First-principles data

Crystal & Symmetry & System & Functional & Remark & Result & experiment \\
\hline
the gas-phase abstraction MoHCp(CO)3 + OH → MoCp(CO)3 + H2O & - & - & r2SCAN-D4//ωB97X-D3(BJ) & the same calculation in ωB97M-V missed its lab check on transition metals' reaction enthalpies & ΔrH(298 K) -197.4 kJ mol⁻¹ & - \\
F/RuAl(110) with 8.0 F atoms nm⁻² adsorbed on the originally clean surface & - & reaction 1/2 F2(g) → F(surface), 1.00 nm² supercell & RPBE//r2SCAN+rVV10 & r2SCAN+rVV10 missed its lab check; a rebuilt layer, which a real surface needn't reach; r2SCAN+rVV10's magnetism here may be an artefact & ΔEr averaged over coverage from 0 to this value -3.70 eV; mean ΔE_rxn from 4.0 nm⁻² up to this coverage -3.98 eV & - \\
zinc-blende Ge0.5Si0.5 & - & point defect La_Ge, chemically ordered cell, 1E20 defects/cc, each of charge -1, La relaxes to a quasi-interstitial position next to its vacated site, carrier scattering of phonons omitted & r2SCAN + T-matrix and Boltzmann transport & this method missed its lab check on dopants that give free carriers; the real, disordered material conducts heat much less well; rough, as an atom is too loosely held to be harmonic & mode-averaged phonon-defect scattering rate at ν = 0.5 THz 0.23 ns⁻¹; mode-averaged phonon-defect scattering rate at ν = 1 THz 100 ns⁻¹; mode-averaged phonon-defect scattering rate at ν = 1.5 THz 170 ns⁻¹; mode-averaged phonon-defect scattering rate at ν = 2 THz 210 ns⁻¹; mode-averaged phonon-defect scattering rate at ν = 3 THz 160 ns⁻¹; mode-averaged phonon-defect scattering rate at ν = 4 THz 140 ns⁻¹ & - \\
clean (110) facet of W & - & reaction HfCl4 → HfCl3* + Cl* at a full inhibitor layer of isopropanol (bound by iPrOH → C3H7O* + ½ H2; 4.0 per nm²), less one molecule per cell,, surface cell area 1.48 nm² & optB88-vdW//r2SCAN+rVV10 & not checked against measurements; an unconfirmed saddle & ETS − E(separated reactants) -2.25 eV; transition-state energy difference between the inhibited and uninhibited surfaces (inhibited − uninhibited, each at its best site) 0.19 eV & - \\
the gas-phase ion-pair formation e⁻ + SbH2Ph → SbH2⁻ + Ph⁺ + e⁻ & - & - & r2SCAN-D4//ωB97X-D3(BJ) & not checked against measurements & thermochemical threshold Eth(0 K) 9.52 eV & - \\
otherwise H-covered Ge0.875Sn0.125(001)-2×1, strained to the lattice of Ge (−1.9%) & - & reaction SiHCl3(g) → SiHCl2* + Cl* (dissociative adsorption) at the two atoms of one dimer (bare Ge and bare Ge), 2.56 nm² cell & r2SCAN+rVV10 & one random arrangement of the alloy & ZPE shift of the forward reaction barrier, from the adsorbed state -0.01 eV; change in the transition-state energy on including ZPE, versus separated reactants -0.01 eV; ΔZPE_ads before reaction 0.01 eV; ZPE(product) − ZPE(separated reactants) 0.01 eV & - \\
CH2CHCHC* on the Si-terminated hexagonal MoSi2(10-11) surface & - & - & r2SCAN+rVV10//rev-vdW-DF2 & the same calculation in rev-vdW-DF2 missed its lab check & formation energy relative to CH4(g) and H2(g) 4.46 eV & - \\
product complex of the gas-phase reaction Hf(N(CH3)2)3Cp + SiH3NHSiH3 → Hf(N(SiH3)2)(N(CH3)2)2Cp + HN(CH3)2 & - & singlet; second reactant: a molecular model of an imide bridge; surface modeled: silicon nitride & ωB97X-D3(BJ) & - & r(Hf–N) of the scissile bond 2.56 angstrom; Hf-N Mayer bond order (bond broken by the reaction) 0.28; r(H–N) of the scissile bond 2.82 angstrom; H-N Mayer bond order (bond broken by the reaction) 0.00; Hf-N internuclear distance for the bond formed in going from reactants to products 2.16 angstrom; hafnium-nitrogen bond order from Mayer analysis for the bond that the reaction forms 0.78 & - \\
NF3 on mono-Cl-terminated Ge(100)-(2×1), both dimer atoms carrying one Cl each & - & molecular adsorption, coverage 0.78 nm⁻² & RPBE-D3//r2SCAN+rVV10 & not checked against measurements; at best metastable, as a reacted form is lower in r2SCAN+rVV10 & adsorption energy (negative if bound) -0.07 eV & - \\
CO on OH/H-terminated Si(100)-(2×1), one of each per dimer, with the OH groups all on one side of the dimer row & - & molecular adsorption, coverage 0.85 nm⁻² & HSE06-D3//r2SCAN+rVV10 & not checked against measurements; at best metastable, as a reacted form is lower in r2SCAN+rVV10 & adsorption energy (negative if bound) -0.24 eV & - \\
non-crystalline In–Ga–Zn oxide with [In]:[Ga]:[Zn] = 2:1:2 & - & O atom (bonded to 2 Ga and 1 Zn; to 1 In and 2 Ga without the defect; 1.82 Å from the defect) at interstitial H (charge +1; as a hydroxyl; nearest metals In at 2.5 Å, Ga at 2.7 Å, In at 2.7 Å, In at 2.9 Å and Ga at 2.9 Å) & r2SCAN & such values missed their lab check; a learned potential made the glass & ¹⁷O QCC (C_Q) 2.42 MHz; EFG tensor asymmetry 0.68 & - \\
wurtzite CoO(0001) with 5.7 bridging OH per nm² (a model of cobalt's native oxide) & - & reaction O-H* + Ru(tmm)(CO)3 → O-Ru(CO)3(tmm·H)* (Ru(tmm)(CO)3 = tricarbonyl(trimethylenemethane)ruthenium) at a full inhibitor layer of acetic acid (bound by AcOH + OH* → C2H3O2* + H2O; 5.7 per nm²), less one molecule per cell,, 1.40 nm² cell & HSE06-D3(BJ)//r2SCAN+rVV10 & not checked against measurements; other bonds change too & reaction energy from the separated reactants to the adsorbed products -0.82 eV & - \\
aqueous conversion of [Ti(OH)3(H2O)3]⁺ (distorted octahedral, singlet) to [Ti(OH)3(H2O)2]⁺ (trigonal bipyramidal, singlet) & - & balanced with H2O(l) & ωB97M-V/SMD//B3LYP-D4 with no outer waters & not checked against measurements & standard ΔG at 25 °C 16.8 kJ mol⁻¹ & - \\
gas-phase dissociation GaCl2(NEt2) → GaCl(NEt2) + Cl & - & - & PBE0-D3(BJ)//ωB97X-D3(BJ) & not checked against measurements & bond dissociation energy D_0 4.28 eV & - \\
Heusler Cu2ZrAl & Fm-3m & - & r2SCAN & - & length of lattice vector a 6.204 angstrom & a = 6.215 Å (Cu2MnAl type) \\
the gas-phase dissociative ionization e⁻ + SbF2Cl → SbF2⁺ + Cl + 2 e⁻ & - & - & r2SCAN-D4//ωB97X-D3(BJ) & not checked against measurements & thermochemical threshold Eth(0 K) 12.37 eV & - \\